{"formula": "ordered WS0.5Se1.5", "case": "2D slab, uniaxial ΔL/L_0 = +3% along the in-plane direction orthogonal to a shortest lattice vector", "xc": "DFT-PBEsol", "remark": "doubtful", "conduction band minimum below the vacuum level [eV]": 3.69}
{"formula": "AuAlSe2", "case": "2D slab, strained +0.75% along both in-plane axes", "xc": "RPBE", "remark": "doubtful", "conduction band minimum below the vacuum level [eV]": 4.61}
{"formula": "InI3", "case": "sheet", "xc": "DFT-PBE", "conduction band minimum below the vacuum level [eV]": 4.55}
{"formula": "germanium telluride", "case": "2D slab", "xc": "DFT-PBEsol", "conduction band minimum below the vacuum level [eV]": 3.48}
{"formula": "ordered InTe0.5Se0.5", "case": "2D slab", "xc": "DFT-PBEsol", "remark": "doubtful", "conduction band minimum below the vacuum level [eV]": 4.20}
{"formula": "Ga2SeS", "case": "sheet, +4% biaxial strain in its plane", "xc": "PBE+D3", "remark": "doubtful", "conduction band minimum below the vacuum level [eV]": 4.29}
{"formula": "zirconium disulfide", "case": "2D slab", "xc": "DFT-PBE", "conduction band minimum below the vacuum level [eV]": 5.28}
{"formula": "ScBiSb2Se2Te4", "case": "sheet, +3% uniaxial strain along a shortest lattice vector", "xc": "DFT (LDA)", "remark": "doubtful", "conduction band minimum below the vacuum level [eV]": 5.06}
{"formula": "MoSSe", "case": "sheet", "xc": "HSE06@PBE", "remark": "doubtful", "conduction band minimum below the vacuum level [eV]": 4.05}
{"formula": "indium monosulfide", "case": "2D slab, cell parameters taken from InSe", "xc": "DFT-PBE", "conduction band minimum below the vacuum level [eV]": 5.33}
{"formula": "zirconium molybdate", "case": "2D slab, strained +1% along both in-plane axes", "xc": "PBE+D2", "conduction band minimum below the vacuum level [eV]": 5.47}
{"formula": "SnGeRhVSe6", "case": "sheet", "xc": "DFT-PBE", "remark": "doubtful", "conduction band minimum below the vacuum level [eV]": 4.10}